Computed values

| compound | symmetry | method | remark | result |
|---|---|---|---|---|
| GdInF6 | P2_1/m | r²SCAN | - | shear modulus 42 GPa; Young's modulus (Y) 107 GPa |
| FeVF6 | R-3 | r²SCAN | - | crystal density 3.62 g/cm3; cohesive energy (E_coh) 4.75 eV/atom |
| TiV8 | I4/mmm | GGA-PBE | - | heat of formation 0.03 eV/atom |
| PtSnS | R3 | HSE | - | computed band gap 1.24 eV |
| TlNb2CTe2 | P-3m1 | r²SCAN | - | shear modulus 25.6 GPa; Young's modulus (Y) 67.2 GPa |
| SrSiF6 (strontium hexafluorosilicate) | Cmc2_1 | r²SCAN | - | computed band gap 8.77 eV |
| LiMn3O2F3 | P-4m2 | r2SCAN+U | - | crystal density 3.98 g/cm3; decomposition energy (negative if stable) 82 meV atom⁻¹ |
| NiTa4Te4 | Ibam | r2SCAN+rVV10 | - | heat of formation -0.39 eV/atom |
| L12-ordered CrPt3 | - | GGA-PBE | - | crystal density 17.65 g/cm3; decomposition energy (negative if stable) -35 meV atom⁻¹; cohesive energy (E_coh) 5.43 eV/atom; N(EF) 1.37 per eV per atom |
| Li4PbSnS4 | P3m1 | r²SCAN | - | electronic contribution to the dielectric constant from r2SCAN 7.48 |
| CoNi5 | R32 | r²SCAN | - | heat of formation 0.03 eV/atom |
| BeAl2VO6 | Pnma | r2SCAN+U | the magnetic order is undecided | net magnetic moment μ 0.10 Bohr magnetons per atom |
| MgMnGe | P4/nmm | GGA-PBE | - | K0 85 GPa |
| MnFeS2 | Pna2_1 | r²SCAN | - | net magnetic moment μ 0.25 Bohr magnetons per atom |
| Na4Mg(C2)(CN2)2 | I4mm | HSE | - | computed band gap 5.70 eV |
| Cs2ScAlS4 | I-4 | r2SCAN+rVV10 | - | heat of formation -1.68 eV/atom |
| ordered Ba0.5Ca0.5PSe3 | P2_1 | HSEsol | - | heat of formation -1.10 eV/atom |
| CaAl2Cl8 | C2/c | r2SCAN+rVV10 | - | computed minimum direct band gap 6.00 eV |
| SrLa4ON4 | Immm | HSE | - | volume 18.4 Å^3/atom |
| NiPO4 | C2/c | r²SCAN | - | net magnetic moment μ 0.17 Bohr magnetons per atom |
| LaThOF5 | P-6m2 | r²SCAN | - | volume 13.3 Å^3/atom |
| Zr5Ge2Te4 | R-3m | GGA-PBE | - | volume 24.8 Å^3/atom |
| Ba4CuO5 | P21/m | r²SCAN | - | crystal density 5.92 g/cm3; decomposition energy (negative if stable) 73 meV atom⁻¹; cohesive energy (E_coh) 4.97 eV/atom |
| Sr3Fe2O5 | Cmmm | r2SCAN linear response, Monte Carlo | - | Néel point calculated by the linear-response method 245 K |